## Dy$_5$S$_7$ in C2/m
r²SCAN results
ρ × λ (worst axis): 289 ×10⁻¹⁶ Ω m²

## In$_2$Ir$_2$NiFeTi$_2$ in P$\bar{4}$m2
r²SCAN results
ρ × λ (worst axis): 17.1 ×10⁻¹⁶ Ω m²

## Zn$_3$AgPt$_4$Ba$_2$ in P$\bar{4}$m2
r²SCAN results
ρ × λ (worst axis): 43.9 ×10⁻¹⁶ Ω m²

## Zn$_9$Ti$_2$Zr in R$\bar{3}$m
r²SCAN results
ρ × λ (worst axis): 27.1 ×10⁻¹⁶ Ω m²

## Zn$_{10}$ScCa in Pmmm
r²SCAN results
ρ × λ (worst axis): 17.6 ×10⁻¹⁶ Ω m²

## Bi$_3$TiLa in Pbcm
r²SCAN+rVV10 results
ρ × λ (worst axis): 180 ×10⁻¹⁶ Ω m²

## Ga$_4$AgPd$_3$Y$_2$ in P$\bar{4}$m2
r²SCAN results
ρ × λ (worst axis): 28.1 ×10⁻¹⁶ Ω m²

## Pt$_6$MnSb in P4/mmm
r²SCAN results
ρ × λ (worst axis): 50.6 ×10⁻¹⁶ Ω m²

## AlVZr$_2$ in P4/mmm
r²SCAN results
ρ × λ (worst axis): 28.0 ×10⁻¹⁶ Ω m²
current spin polarisation P: -47 %

## Pt$_2$MgO$_6$ in P$\bar{3}$1m
r²SCAN results
ρ × λ (worst axis): 65.5 ×10⁻¹⁶ Ω m²
current spin polarisation P: -100 %

## InCo$_5$ in Cmmm
r²SCAN results
ρ × λ (worst axis): 12.3 ×10⁻¹⁶ Ω m²
current spin polarisation P: 77 %

## Au$_5$Mg$_6$Ge in Cmmm
r²SCAN results
ρ × λ (worst axis): 13.9 ×10⁻¹⁶ Ω m²